An O atom (bonded to 2 In and 1 Ga; 3.27 Å from the defect) at interstitial H (charge -1; as a hydroxyl; nearest metals Ga at 2.3 Å, In at 2.7 Å, In at 2.8 Å, In at 2.9 Å and In at 3.1 Å) in amorphous In-Ga oxide (In:Ga = 3:1) was studied in LAK on r2SCAN geometries (remark: such values missed their lab check; a learned potential made the glass; metals trap two of the electrons, and in HSE06 such forms are almost never as stable as charge +1; includes a lasting rearrangement of the glass), where its ¹⁷O quadrupole coupling constant (C_Q) equals 5.61 MHz. An O atom (bonded to 1 In and 3 Zn; 2.75 Å from the defect) at an O vacancy holding two H (charge +2; as one H on metal and a hydroxyl; the missing O was bonded to 3 In and 1 Zn; nearest metals Zn at 1.7 Å, In at 2.0 Å, In at 2.6 Å, In at 3.0 Å and In at 3.6 Å) in In-Zn-O in the amorphous phase (In:Zn at. ratio 1:3) was studied in LAK on r2SCAN geometries (remark: such values missed their lab check; a learned potential made the glass), where its ¹⁷O quadrupole coupling constant (C_Q) equals 3.36 MHz. Within HSE06 on r2SCAN geometries, an O atom (bonded to 2 Ga and 1 Zn; to 2 Ga and 2 Zn without the defect; 1.79 Å from the defect) at an O vacancy (charge 0; the missing O was bonded to 3 Ga; nearest metals Ga at 1.4 Å, Ga at 2.2 Å, Ga at 2.8 Å, Zn at 3.3 Å and Ga at 3.3 Å) in Ga-Zn-O in the amorphous phase (Ga:Zn at. ratio 2:1) (remark: such values missed their lab check; a learned potential made the glass) is found to have a ¹⁷O quadrupole coupling constant (C_Q) of 5.21 MHz. An O atom (bonded to 2 In and 2 Zn at 2.00 to 2.19 Å) in In-Zn-O in the amorphous phase (In:Zn at. ratio 1:2) (quenched, defect-free, sample ID 3) was studied in LAK on r2SCAN geometries (remark: such values missed their lab check; a learned potential made the glass), where its ¹⁷O quadrupole coupling constant (C_Q) equals 2.72 MHz. An O atom (bonded to 2 In, 1 Ga and 1 Zn; to 3 In and 1 Zn without the defect; 3.38 Å from the defect) at interstitial H (charge +1; as a hydroxyl; nearest metals Ga at 2.5 Å, In at 2.6 Å, Ga at 2.6 Å, In at 2.7 Å and In at 2.8 Å) in amorphous indium gallium zinc oxide with an atomic ratio of In:Ga:Zn = 3:2:1 was studied in HSE06 on r2SCAN geometries (remark: such values missed their lab check; a learned potential made the glass), where its ¹⁷O quadrupole coupling constant (C_Q) equals 1.53 MHz. Within r2SCAN, an O atom (of a hydroxyl; neighbours Ga at 1.90 Å (which has 5 O), Ga at 2.04 Å (6 O); H at 1.000 Å; 1.0 Å from the defect) at interstitial H (charge -1; as a hydroxyl; nearest metals Ga at 2.4 Å, Ga at 2.4 Å, Ga at 2.6 Å, Ga at 2.6 Å and Ga at 2.6 Å) in amorphous Ga2O3 (remark: such values missed their lab check; a learned potential made the glass; metals trap two of the electrons; includes a lasting rearrangement of the glass) is found to have a ¹⁷O quadrupole coupling constant (C_Q) of -3.90 MHz and an asymmetry η_Q of the quadrupole coupling tensor of 0.32. An O atom (bonded to 1 In and 2 Ga at 1.86 to 2.15 Å) (the lower in coupling of 2 such) in In-Ga-O in the amorphous phase (In:Ga at. ratio 1:1) (quenched, defect-free, sample ID 6) was studied in r2SCAN with semicore states (remark: such values missed their lab check; a learned potential made the glass), where its ¹⁷O quadrupole coupling constant (C_Q) equals 4.31 MHz. Within HSE06 on r2SCAN geometries, an O atom (bonded to 3 In and 1 Ga; 2.83 Å from the defect) at two interstitial H from a split H2 (charge 0; as one H on metal and a hydroxyl; the metals nearest to either H are In at 1.7 Å, Ga at 2.5 Å, In at 2.7 Å, In at 2.8 Å and In at 3.0 Å) in In-Ga-O in the amorphous phase (In:Ga at. ratio 2:1) (remark: such values missed their lab check; a learned potential made the glass) is found to have a ¹⁷O quadrupole coupling constant (C_Q) of -1.45 MHz. Within r2SCAN with semicore states, an O atom (bonded to 3 In and 1 Zn at 1.98 to 2.30 Å) in amorphous In-Ga-Zn oxide (In:Ga:Zn = 5:1:6) (defect-free, quenched sample 6) (remark: such values missed their lab check; a learned potential made the glass; the sign means little, as η is near 1) is found to have a ¹⁷O quadrupole coupling constant (C_Q) of -1.48 MHz. An O atom (bonded to 3 In; 2.82 Å from the defect) at interstitial H (charge -1; as a hydroxyl; nearest metals In at 2.5 Å, In at 2.5 Å, Zn at 2.5 Å, In at 2.8 Å and In at 3.0 Å) in amorphous indium gallium zinc oxide with an atomic ratio of In:Ga:Zn = 4:1:1 was studied in HSE06 on r2SCAN geometries (remark: such values missed their lab check; a learned potential made the glass; metals trap two of the electrons, and in HSE06 such forms are almost never as stable as charge +1; includes a lasting rearrangement of the glass), where its ¹⁷O quadrupole coupling constant (C_Q) equals 5.81 MHz. Within HSE06 on r2SCAN geometries, an O atom (bonded to 2 In and 2 Zn; 3.39 Å from the defect) at an O vacancy with one H 2.5 Å away (charge -1; as H on metal; the missing O was bonded to 3 In and 1 Zn; the metals nearest to the vacant site are In at 1.6 Å, In at 1.8 Å, Zn at 2.7 Å, In at 2.7 Å and In at 3.3 Å) in amorphous In-Ga-Zn oxide (In:Ga:Zn = 5:1:3) (remark: such values missed their lab check; a learned potential made the glass; metals trap two of the electrons, and in HSE06 such forms are almost never as stable as charge +1) is found to have a ¹⁷O quadrupole coupling constant (C_Q) of -1.95 MHz. An O atom (bonded to 4 In; 2.99 Å from the defect) at an O vacancy holding one H (charge +1; as H on metal; the missing O was bonded to 3 In and 1 Zn; nearest metals In at 2.1 Å, In at 2.2 Å, Zn at 2.2 Å, In at 2.4 Å and Ga at 2.9 Å) in amorphous indium gallium zinc oxide with an atomic ratio of In:Ga:Zn = 3:1:1 was studied in HSE06 on r2SCAN geometries (remark: such values missed their lab check; a learned potential made the glass), where its ¹⁷O quadrupole coupling constant (C_Q) equals 3.79 MHz. An O atom (bonded to 2 In and 1 Ga; 3.68 Å from the defect) at interstitial H (charge +1; as a hydroxyl; nearest metals Zn at 2.4 Å, In at 2.6 Å, In at 2.7 Å, Zn at 2.9 Å and Zn at 3.0 Å) in amorphous indium gallium zinc oxide with an atomic ratio of In:Ga:Zn = 1:1:2 was studied in r2SCAN (remark: such values missed their lab check; a learned potential made the glass; the sign means little, as η is near 1), where its ¹⁷O quadrupole coupling constant (C_Q) equals 3.93 MHz and its asymmetry η_Q of the quadrupole coupling tensor equals 0.95. An O atom (bonded to 1 In and 3 Zn; 3.44 Å from the defect) at an O vacancy (charge +2; the missing O was bonded to 4 In; nearest metals In at 2.4 Å, In at 2.5 Å, In at 2.5 Å, In at 2.7 Å and Zn at 3.5 Å) in In-Zn-O in the amorphous phase (In:Zn at. ratio 2:1) was studied in r2SCAN (remark: such values missed their lab check; a learned potential made the glass), where its ¹⁷O quadrupole coupling constant (C_Q) equals 2.48 MHz and its asymmetry η_Q of the quadrupole coupling tensor equals 0.25. Within HSE06 on r2SCAN geometries, an O atom (bonded to 1 In and 2 Ga; 3.75 Å from the defect) at an O vacancy (charge +2; the missing O was bonded to 3 Ga; nearest metals Ga at 2.2 Å, Ga at 2.3 Å, Ga at 2.3 Å, Ga at 3.4 Å and In at 3.4 Å) in In-Ga-O in the amorphous phase (In:Ga at. ratio 1:5) (remark: such values missed their lab check; a learned potential made the glass) is found to have a ¹⁷O quadrupole coupling constant (C_Q) of 6.08 MHz. Within HSE06 on r2SCAN geometries, an O atom (bonded to 4 Zn; 3.75 Å from the defect) at interstitial H (charge -1; as a hydroxyl; nearest metals Zn at 2.3 Å, Zn at 2.3 Å, Zn at 2.4 Å, Zn at 2.4 Å and Zn at 2.5 Å) in Ga-Zn-O in the amorphous phase (Ga:Zn at. ratio 1:5) (remark: such values missed their lab check; a learned potential made the glass; it may ionize in a larger cell; metals trap two of the electrons, and in HSE06 such forms are almost never as stable as charge +1; includes a lasting rearrangement of the glass; the sign means little, as η is near 1) is found to have a ¹⁷O quadrupole coupling constant (C_Q) of 1.20 MHz. An O atom (bonded to 1 In, 1 Ga and 1 Zn; 2.74 Å from the defect) at an O vacancy holding one H (charge +1; as H on metal; the missing O was bonded to 1 In, 1 Ga and 1 Zn; nearest metals Ga at 1.9 Å, In at 2.1 Å, Zn at 2.2 Å, Ga at 3.5 Å and Zn at 3.6 Å) in amorphous In-Ga-Zn oxide (In:Ga:Zn = 1:4:1) was studied in HSE06 on r2SCAN geometries (remark: such values missed their lab check; a learned potential made the glass), where its ¹⁷O quadrupole coupling constant (C_Q) equals 5.11 MHz. Within LAK on r2SCAN geometries, an O atom (bonded to 1 Ga and 2 Zn; 3.75 Å from the defect) at an O vacancy (charge +2; the missing O was bonded to 4 Zn; nearest metals Zn at 2.4 Å, Zn at 2.5 Å, Zn at 2.7 Å, Zn at 2.8 Å and Zn at 3.2 Å) in amorphous Ga-Zn oxide (Ga:Zn = 1:2) (remark: such values missed their lab check; a learned potential made the glass) is found to have a ¹⁷O quadrupole coupling constant (C_Q) of 4.85 MHz. Within HSE06 on r2SCAN geometries, an O atom (bonded to 1 In and 2 Zn; 2.68 Å from the defect) at an O vacancy holding one H (charge -1; as H on metal; the missing O was bonded to 2 In and 2 Zn; nearest metals In at 1.7 Å, In at 2.1 Å, Zn at 2.3 Å, Zn at 2.3 Å and In at 3.2 Å) in amorphous indium gallium zinc oxide with an atomic ratio of In:Ga:Zn = 4:2:3 (remark: such values missed their lab check; a learned potential made the glass; metals trap two of the electrons, and in HSE06 such forms are almost never as stable as charge +1) is found to have a ¹⁷O quadrupole coupling constant (C_Q) of 4.72 MHz. Within HSE06 on r2SCAN geometries, an O atom (bonded to 1 In and 2 Ga; 3.00 Å from the defect) at an O vacancy (charge 0; the missing O was bonded to 1 In and 3 Ga; nearest metals Ga at 1.6 Å, Ga at 1.7 Å, Ga at 2.3 Å, In at 2.7 Å and Ga at 3.2 Å) in In-Ga-O in the amorphous phase (In:Ga at. ratio 1:2) (remark: such values missed their lab check; a learned potential made the glass) is found to have a ¹⁷O quadrupole coupling constant (C_Q) of 5.37 MHz. Within LAK on r2SCAN geometries, an O atom (bonded to 3 In at 2.09 to 2.11 Å) in In-Zn-O in the amorphous phase (In:Zn at. ratio 5:1) (quenched, defect-free, sample ID 6) (remark: such values missed their lab check; a learned potential made the glass) is found to have a ¹⁷O quadrupole coupling constant (C_Q) of 3.41 MHz. An O atom (bonded to 2 Ga and 1 Zn; 3.30 Å from the defect) at an O vacancy with one H 4.2 Å away (charge -1; as H on metal; the missing O was bonded to 2 In, 1 Ga and 1 Zn; the metals nearest to the vacant site are In at 1.6 Å, In at 2.0 Å, Zn at 2.2 Å, Ga at 3.3 Å and Ga at 3.4 Å) in a-InGaZnO4 was studied in LAK on r2SCAN geometries (remark: such values missed their lab check; a learned potential made the glass; metals trap two of the electrons, and in HSE06 such forms are almost never as stable as charge +1), where its ¹⁷O quadrupole coupling constant (C_Q) equals 5.16 MHz. An O atom (bonded to 3 In; 3.00 Å from the defect) at interstitial H (charge +1; as a hydroxyl; nearest metals In at 2.4 Å, In at 2.4 Å, In at 2.5 Å, In at 2.7 Å and In at 3.5 Å) in amorphous In2O3 was studied in LAK on r2SCAN geometries (remark: such values missed their lab check; a learned potential made the glass; the structure isn't a minimum in HSE06), where its ¹⁷O quadrupole coupling constant (C_Q) equals 3.66 MHz. Within LAK on r2SCAN geometries, an O atom (bonded to 2 In and 1 Zn; to 3 In and 1 Zn without the defect; 1.78 Å from the defect) at interstitial H (charge +1; as a hydroxyl; nearest metals Zn at 2.5 Å, In at 2.7 Å, Zn at 2.7 Å, In at 2.8 Å and In at 3.5 Å) in amorphous indium gallium zinc oxide with an atomic ratio of In:Ga:Zn = 2:1:2 (remark: such values missed their lab check; a learned potential made the glass; includes a lasting rearrangement of the glass) is found to have a ¹⁷O quadrupole coupling constant (C_Q) of -3.12 MHz. Within r2SCAN, an O atom (bonded to 3 Ga; 2.38 Å from the defect) at interstitial H (charge -1; as H on metal; nearest metals Ga at 1.6 Å, Ga at 1.6 Å, Ga at 2.9 Å, Ga at 3.0 Å and Ga at 3.3 Å) in Ga-Zn-O in the amorphous phase (Ga:Zn at. ratio 5:1) (remark: such values missed their lab check; a learned potential made the glass; usually not the lowest form at this charge) is found to have a ¹⁷O quadrupole coupling constant (C_Q) of 5.52 MHz and an asymmetry η_Q of the quadrupole coupling tensor of 0.23. Within r2SCAN, an O atom (bonded to 1 In, 2 Ga and 1 Zn; 2.47 Å from the defect) at interstitial H (charge +1; as a hydroxyl; nearest metals Zn at 2.4 Å, Ga at 2.4 Å, In at 2.4 Å, Zn at 2.6 Å and In at 2.7 Å) in amorphous In-Ga-Zn oxide (In:Ga:Zn = 2:1:3) (remark: such values missed their lab check; a learned potential made the glass; includes a lasting rearrangement of the glass) is found to have a ¹⁷O quadrupole coupling constant (C_Q) of -3.43 MHz and an asymmetry η_Q of the quadrupole coupling tensor of 0.63. An O atom (bonded to 2 In and 1 Ga; 3.13 Å from the defect) at an O vacancy (charge +2; the missing O was bonded to 1 In and 2 Ga; nearest metals Ga at 1.9 Å, Ga at 2.3 Å, In at 2.5 Å, In at 3.0 Å and Ga at 3.2 Å) in amorphous In-Ga-Zn oxide (In:Ga:Zn = 2:3:1) was studied in HSE06 on r2SCAN geometries (remark: such values missed their lab check; a learned potential made the glass), where its ¹⁷O quadrupole coupling constant (C_Q) equals 5.45 MHz. Within r2SCAN, an O atom (bonded to 1 In, 1 Ga and 1 Zn; 2.55 Å from the defect) at interstitial H (charge -1; as a hydroxyl; nearest metals In at 2.5 Å, Zn at 2.6 Å, In at 2.7 Å, In at 2.7 Å and Zn at 2.8 Å) in amorphous indium gallium zinc oxide with an atomic ratio of In:Ga:Zn = 1:2:1 (remark: such values missed their lab check; a learned potential made the glass; it may ionize in a larger cell; metals trap two of the electrons, and in HSE06 such forms are almost never as stable as charge +1; includes a lasting rearrangement of the glass; the sign means little, as η is near 1) is found to have a ¹⁷O quadrupole coupling constant (C_Q) of 3.78 MHz and an asymmetry η_Q of the quadrupole coupling tensor of 0.93. An O atom (bonded to 2 Ga and 2 Zn; 2.99 Å from the defect) at interstitial H (charge +1; as a hydroxyl; nearest metals Zn at 2.2 Å, Zn at 2.5 Å, Ga at 2.7 Å, Zn at 2.7 Å and Ga at 2.8 Å) in Ga-Zn-O in the amorphous phase (Ga:Zn at. ratio 1:1) was studied in r2SCAN (remark: such values missed their lab check; a learned potential made the glass; includes a lasting rearrangement of the glass; the sign means little, as η is near 1), where its ¹⁷O quadrupole coupling constant (C_Q) equals -2.91 MHz and its asymmetry η_Q of the quadrupole coupling tensor equals 0.91. Within LAK on r2SCAN geometries, an O atom (bonded to 2 In and 2 Zn at 1.98 to 2.40 Å) in In-Zn-O in the amorphous phase (In:Zn at. ratio 1:5) (quenched, defect-free, sample ID 6) (remark: such values missed their lab check; a learned potential made the glass) is found to have a ¹⁷O quadrupole coupling constant (C_Q) of 2.66 MHz. Within HSE06 on r2SCAN geometries, an O atom (bonded to 1 In and 2 Zn; 3.03 Å from the defect) at interstitial H (charge -1; as a hydroxyl; nearest metals Zn at 2.5 Å, Zn at 2.5 Å, In at 2.7 Å, Zn at 2.7 Å and Zn at 2.8 Å) in amorphous In-Ga-Zn oxide (In:Ga:Zn = 1:1:4) (remark: such values missed their lab check; a learned potential made the glass; metals trap two of the electrons, and in HSE06 such forms are almost never as stable as charge +1; includes a lasting rearrangement of the glass) is found to have a ¹⁷O quadrupole coupling constant (C_Q) of 4.58 MHz. Within r2SCAN, an O atom (bonded to 1 In and 3 Zn; 3.59 Å from the defect) at an O vacancy (charge +2; the missing O was bonded to 1 In and 2 Zn; nearest metals Zn at 2.0 Å, Zn at 2.1 Å, In at 2.2 Å, Zn at 3.4 Å and Zn at 3.6 Å) in In-Zn-O in the amorphous phase (In:Zn at. ratio 1:1) (remark: such values missed their lab check; a learned potential made the glass) is found to have a ¹⁷O quadrupole coupling constant (C_Q) of 3.31 MHz and an asymmetry η_Q of the quadrupole coupling tensor of 0.63.